crystal, symmetry, case, method, remark, result
amorphous InGaZnO4 surface with 6.9 OH groups per nm², -, "band of the Zn-O stretch of O bonded to Ga and Zn (mixed with the Ga-O stretch of O bonded to Ga and Zn; one mode per cell) at the reacting site after the step O-H* + O-ZnEt* → (O)2Zn* + C2H6 (earlier: ZnEt2 binds at O-H and loses Et as C2H6), 1.2 nm² surface cell", rev-vdW-DF2, "one small patch, and a learned potential made the glass; the product may have lower forms", mean bond distance of the stretching bonds 1.815 angstrom
HfSi2, Cmcm, "C49 structure, axes c < a < b, in tension along [100], other stresses relaxed", PBEsol, the same calculation in r2SCAN missed its lab check; in r2SCAN an instability sets in before the peak, "theoretical tensile strength, taken at the first true-stress peak 22.1 GPa"
"H3PO4 attack on the Hf-O bond of the cluster Hf(OH)3-OAl(OH)2(H2O) representing doped or mixed HfO2, aqueous phase", -, "explicit solvation by 3 further H2O, 1 mol dm⁻³ etchant, mechanism in which the metal first coordinates the new ligand", LC-ωPBE-D3(BJ)/SMD//B3LYP-D4, "this method missed its lab check; the metal has fewer neighbors than in many solids, so may react far more easily than its film; the metal may hold too few waters; ωB97M-V's barriers on metals are below measured ones; forms with a further bridge, which can be much lower, were left out", maximum Gibbs energy rise from the reactants or any minimum to a later transition state at 25 °C 41.3 kJ mol⁻¹; log10 of the per-bond transition state theory rate in s⁻¹ at 25 °C in 1 M etchant 5.6
Ni(PF3)4* → Ni(PF3)3* + PF3* step on a mixed Ni/Si-terminated NiSi(111) slab carrying 5.2 co-adsorbed Cl per nm², -, supercell area of 1.54 nm², optB88-vdW//rev-vdW-DF2, "the same calculation in rev-vdW-DF2 missed its lab check on clean surfaces' barriers; the barrier may be too high, as the path starts above the reactants' lowest state; the layer rearranges into a higher form than its reference, and a lower one may exist; the search may have missed a lower arrangement of the layer; the clean surface was searched harder than the layer", "transition-state destabilisation relative to the clean surface, both energies referenced to the gas (positive = less stable) 0.59 eV"